Calculated properties

Within DD-r2SCAN + one-dimensional multiphonon theory with HSE06 coupling, a Mg-for-Si substitution complexed with Si on the N site in β-silicon nitride (space group P6_3/m, No. 176) (3-coordinate N site, mean N–Si bond length 1.73 Å, spin-only moments 1 μB (charge +2) and 0 μB (charge +1), charge +2 in a higher-lying local minimum) (remark: depends on where the coupling is taken; such values missed their lab check badly, and real capture can be far faster) is found to have a hole capture cross section by direct multiphonon emission at 300 K for the defect in charge state +1 of 5.3e-21 cm². Within RPBE at r2SCAN's lattice, Mg on Si's site next to interstitial F in 4H-SiC (space group P63mc) (4H polytype, charge -1, C1 but nearly Cs symmetry) (remark: the structure changed as it relaxed; further local modes may be missing) is found to have a bond length r(F–C) in the defect centre of 1.445 Å and a bond length r(Mg–F) in the defect centre of 1.793 Å. Within r2SCAN + T-matrix and Boltzmann transport, interstitial P in MgO (space group Fm-3m) (charge -1, no free-carrier scattering, 1e20 defects/cm³) (remark: this method missed its lab check on dopants that give free carriers; the defect's scattering is probably a little low) is found to have a κph at 300 K for a 20 nm phonon-boundary scattering length of 13.4 W/mK, a κph at 300 K for a 100 nm phonon-boundary scattering length of 18.8 W/mK and a κph at 300 K for a 1000 nm phonon-boundary scattering length of 24.3 W/mK. Within PBEsol on HSE06 geometries, Al on Si's site next to Te on Si's site in diamond cubic Si (space group Fd-3m) (charge 0, spin 1/2, about C3v symmetry, nucleus: Si with 4 Si at 2.35 to 2.36 Å, 5.77 Å from the atom with the most spin, mean of 3 alike) (remark: the cell is far too small for this state; the isotropic part lacks core polarization) is found to have an isotropic ²⁹Si hyperfine parameter A_iso of -23.0 MHz and a ²⁹Si anisotropic hyperfine parameter b (with A∥ = a + 2b) of -0.16 MHz. Within DD-r2SCAN, a Pt-for-Zr substitution in monoclinic zirconia (space group P2_1/c, No. 14) (N↑ − N↓ equivalent to 1 μB at q = -3 and 0 μB at q = -4, higher-lying local minimum at q = -4) (remark: one charge is never the lowest (negative U); it has rearranged away from the named sites; a lower electronic state was found; the host also self-traps holes; such barriers missed their lab check, and real ones can be far lower) is found to have an Eb (Marcus), hole capture, q = -4 of 1.93 eV. Within optB86b-vdW on r2SCAN geometries, Nb hopping between interstitial positions in zirconium carbide (ZrC) (space group Fm-3m, No. 225) (remark: not checked against measurements) is found to have an activation energy for migration in three dimensions of 1.33 eV and a formation energy of the highest transition state for Nb migration, referenced to bulk Nb of 9.85 eV. An In atom (bonded to 5 O; 2.38 Å from the defect) at interstitial H (charge -1; as a hydroxyl; nearest metals In at 2.4 Å, In at 2.7 Å, In at 2.7 Å, In at 3.3 Å and In at 3.4 Å) in amorphous In-Zn-O with In:Zn = 2:1 was studied in LAK on r2SCAN geometries (remark: such values missed their lab check, which had only other elements; a learned potential made the glass; it may ionize in a larger cell; metals trap two of the electrons, and in HSE06 such forms are almost never as stable as charge +1; the sign means little, as η is near 1), where its ¹¹⁵In NMR quadrupolar coupling parameter C_Q equals 253 MHz. the decomposition of surface-bound MoO2I2 to surface-bound MoO2I and I on Mo(110) already carrying 5.3 I adatoms per nm² (1.12 nm² surface supercell) was studied in optB88-vdW//rev-vdW-DF2 (remark: the same calculation in rev-vdW-DF2 missed its lab check on clean surfaces' barriers; the layer rearranges into a higher form than its reference, and a lower one may exist; no saddle, and the path may rise further), where its forward barrier on the proposed reaction coordinate, measured from the adsorbed reactant equals 0.62 eV and its apparent activation energy along the proposed path, relative to the reactant in the gas phase equals -2.54 eV. A Ga atom (neighbours O at 1.87, 1.88 and 1.89 Å; H at 1.55 Å; nearest metal Zn at 2.80 Å; 1.55 Å from the defect) at an O vacancy holding one H (charge +1; as H on metal; the missing O was bonded to 1 In and 2 Ga; nearest metals Ga at 1.6 Å, Ga at 2.8 Å, In at 2.8 Å, In at 2.9 Å and Zn at 3.2 Å) in amorphous In-Ga-Zn oxide (In:Ga:Zn = 1:2:1) was studied in r2SCAN ΔSCF (remark: not checked against measurements; a learned potential made the glass; without the cell's charged background, about 0.2 eV higher per unit of positive charge), where its Ga 2p XPS binding energy shift vs. the mean over Ga atoms in the defect-free film equals -0.06 eV. The reaction Sr-O + HF → Sr-F + H-O of one molecule with one Sr-O bond in amorphous phase of SrTiO3 (a single representative Sr–O bond, 2.65 Å, whose attacked Sr has 7 O nearest neighbours and whose leaving O has 1 Ti and 3 Sr at angles of 101°, 116° and 125° to it, after the reaction step) was studied in r2SCAN+rVV10 (remark: a learned potential made the glass; other bonds change too; the molecule falls apart with no barrier), where its separation between the Sr under attack and the departing O equals 3.75 Å, its Sr(attacked)–F(molecule) distance equals 2.42 Å, its internuclear distance r from the transferred H to the F of the attacking molecule equals 1.54 Å and its distance of the transferred hydrogen atom from the leaving oxygen atom equals 0.99 Å. Within r2SCAN, the Al_Ta substitutional defect at the (11-21) twin boundary in WC-type TaN (area per solute atom of 0.66 nm²) (remark: not checked against measurements; the host has moments that may be an artifact) is found to have a Δ(2γ_int) per solute atom in the Rice-Wang model, solute in the as-cleaved position (negative = embrittling) of -1.92 eV, a ΔW_sep per unit area, no solute redistribution after cleavage of -0.47 J m-2 and a surface segregation energy from a substitutional site in bulk TaN, solute left at its as-cleaved site (negative if bound) of -3.35 eV. Within r2SCAN, a Ga atom (bonded to 4 O; 2.86 Å from the defect) at interstitial H (charge +1; as a hydroxyl; nearest metals Ga at 2.4 Å, Zn at 2.5 Å, Zn at 2.5 Å, Ga at 2.6 Å and Ga at 2.8 Å) in amorphous Ga-Zn-O with Ga:Zn = 5:1 (remark: not checked against measurements; a learned potential made the glass; without the cell's charged background, about 0.2 eV higher per unit of positive charge; with the core hole its sign may differ) is found to have an initial-state gallium 1s core-electron binding energy minus its mean value in the film without defects of 0.26 eV and an initial-state Ga 1s core-level shift (CLS) from the same atom's binding energy in the pristine structure of 0.18 eV. Within DD-PBE0 on HSE06 geometries, a Ta-for-Hf substitution complexed with a Zr-for-Hf substitution in monoclinic hafnium oxide (space group P2_1/c, No. 14) (charge -1, spin 1, about C1 symmetry, nucleus: Hf with 7 O at 2.04 to 2.26 Å, 3.4 Å from the atom with the most spin) (remark: hardly checked against measurements for such a metal; the isotropic part lacks core polarization) is found to have an A_iso(¹⁷⁷Hf) of 6.56 MHz and a ¹⁷⁷Hf anisotropic hyperfine parameter b (A∥ = a + 2b) of -0.13 MHz. The reaction AlCH3(g) + NH2* → NH(AlH(CH3))* (insertion in a surface bond) at a surface Al atom on AlN(0001) with co-adsorbed H on surrounding sites (3/4 ML H, with an H-terminated Al neighbour, 1.00 nm² supercell) was studied in HSE06-D3(BJ)//r2SCAN+rVV10 (remark: not checked against measurements; the path was followed in a higher electronic state; the surface has already gained unpaired spins; the surface rearranged as it relaxed), where its adsorption energy before reaction (negative if bound) equals -2.28 eV. the reaction SiH3CH3* → CH3* + SiH3* on Si-terminated CoSi2(111) precovered with 4.0 (Cp) per nm² (1.49 nm² surface supercell) was studied in harmonic transition-state theory on RPBE//rev-vdW-DF2 (remark: the layer has a lower arrangement that the search missed; the barrier may be too high, as the path starts above the reactants' lowest state; a structure isn't fully relaxed; the barrier may be too low, as DFT didn't follow the whole path), where its log10 of the reactive uptake coefficient at 300 °C, excluding site blocking by the layer equals -30.3. An In atom (bonded to 5 O; to 6 O without the defect; 3.02 Å from the defect) at interstitial H (charge -1; as a hydroxyl; nearest metals Zn at 2.3 Å, Zn at 2.4 Å, In at 2.6 Å, Ga at 2.6 Å and Ga at 2.7 Å) in non-crystalline In–Ga–Zn oxide with [In]:[Ga]:[Zn] = 2:3:1 was studied in LAK on r2SCAN geometries (remark: such values missed their lab check, which had only other elements; a learned potential made the glass; metals trap two of the electrons, and in HSE06 such forms are almost never as stable as charge +1; includes a lasting rearrangement of the glass), where its ¹¹⁵In NMR quadrupolar coupling parameter C_Q equals 205 MHz. O_i near SiO2 on polar-face 4H-SiC (model 3) (4.6 Å into the 4H-SiC from interface 1 (4H-SiC Si face (0001) against SiO2), q=0 bonding 1 C + 1 Si, q=-2 bonding 3 Si) was studied in TASK (remark: one site in one model; the same calculation in HSE06 missed its lab check), where its U_eff = E(q+1) + E(q−1) − 2E(q) at q = -1 equals -1.58 eV. Within r2SCAN on HSE06 geometries, a Nb-for-Si substitution in zinc-blende Si0.5Ge0.5 (ordered alloy, charge state -1, spin S = 1, near-Td) is found to have a total spin population on the Ge atoms of 0.23 electrons, a total spin population on the Nb atoms of 1.51 electrons and a total spin population on the Si atoms of 0.26 electrons. Within LAK on r2SCAN geometries, a Zn atom (bonded to 4 O; 3.78 Å from the defect) at interstitial H (charge -1; as H on metal; nearest metals Zn at 1.7 Å, Zn at 1.8 Å, Zn at 2.2 Å, Zn at 2.7 Å and Zn at 2.7 Å) in amorphous In-Zn-O with In:Zn = 1:5 (remark: such values missed their lab check; a learned potential made the glass; usually not the lowest form at this charge) is found to have a ⁶⁷Zn quadrupole coupling constant (C_Q) of 10.1 MHz. An O atom (bonded to 3 In and 1 Ga; 3.28 Å from the defect) at interstitial H (charge -1; as a hydroxyl; nearest metals Ga at 2.5 Å, In at 2.7 Å, Ga at 2.7 Å, In at 2.9 Å and Ga at 3.1 Å) in amorphous In-Ga-Zn oxide (In:Ga:Zn = 3:1:1) was studied in LAK on r2SCAN geometries (remark: such values missed their lab check; a learned potential made the glass; it may ionize in a larger cell; metals trap two of the electrons, and in HSE06 such forms are almost never as stable as charge +1; includes a lasting rearrangement of the glass), where its C_Q (e²qQ/h) of ¹⁷O equals 1.48 MHz. loss of the cyclic CCHCHCHCH ligand from adsorbed Ir(cyclo-CCHCHCHCH) to the Ir(111) surface, leaving Ir* was studied in harmonic transition-state theory on optB88-vdW//rev-vdW-DF2 (remark: the same calculation in rev-vdW-DF2 missed its lab check on barriers; an adsorbate's ring lies on the surface, and has nearly left its metal), where its decadic logarithm of the forward rate coefficient in s⁻¹ at 200 °C equals 3.9, its decadic logarithm of the forward rate coefficient in s⁻¹ at 300 °C equals 5.5 and its decadic logarithm of the forward rate coefficient in s⁻¹ at 400 °C equals 6.7. An O atom (bonded to 3 Ga; 3.04 Å from the defect) at an O vacancy (charge 0; the missing O was bonded to 3 Ga; nearest metals Ga at 1.4 Å, Ga at 1.5 Å, Ga at 2.3 Å, Ga at 3.3 Å and Ga at 3.3 Å) in Ga2O3 (amorphous) was studied in r2SCAN (remark: not checked against measurements; a learned potential made the glass; with the core hole its sign may differ), where its initial-state oxygen 1s core-electron binding energy minus its mean value in the film without defects equals 0.87 eV and its initial-state O 1s core-level shift (CLS) from the same atom's binding energy in the pristine structure equals 0.28 eV. Within transition-state theory on rev-vdW-DF2//r2SCAN+rVV10, the reaction Zn-O-H* + SiCl4 → Zn-O-SiCl3* + HCl (next cycle's ligand exchange; following O-H* + ZnMe2 → O-ZnMe* + CH4 and then O-ZnMe* + H2O → O-Zn(OH)* + CH4; the grafted Zn is bonded to one O and one OH of the surface) on α-cristobalite SiO2(101) with 4.9 single silanols per nm² (1.63 nm² cell) (remark: r2SCAN+rVV10 missed its lab check on barriers; a higher saddle may lie on the way; other bonds change too) is found to have a log10 of the pseudo-first-order rate constant (s⁻¹) for reaction of a free site with the gas at 1 Torr and 100 °C of 1.9, a log10 of the pseudo-first-order rate constant (s⁻¹) for reaction of a free site with the gas at 1 Torr and 200 °C of 1.7, a log10 of the pseudo-first-order rate constant (s⁻¹) for reaction of a free site with the gas at 1 Torr and 300 °C of 1.6 and a log10 of the pseudo-first-order rate constant (s⁻¹) for reaction of a free site with the gas at 1 Torr and 400 °C of 1.6. a freestanding (001)-oriented rutile TiO2 (P42/mnm) film 10 cation layers thick (2×2 slab, coverage of 8 HF per 84 Å² on each face) was studied in r2SCAN+rVV10 (remark: not checked against measurements; sensitive to the arrangement of H), where its (d_1,2 − d_bulk)/d_bulk for cation planes numbered from the face with higher E_vac equals 1.6 %, its (d_2,3 − d_bulk)/d_bulk for cation planes numbered from the face with higher E_vac equals -1.7 %, its (d_3,4 − d_bulk)/d_bulk for cation planes numbered from the face with higher E_vac equals 2.1 %, its (d_4,5 − d_bulk)/d_bulk for cation planes numbered from the face with higher E_vac equals -1.8 %, its (d_5,6 − d_bulk)/d_bulk for cation planes numbered from the face with higher E_vac equals 1.8 % and its (d_6,7 − d_bulk)/d_bulk for cation planes numbered from the face with higher E_vac equals -1.8 %.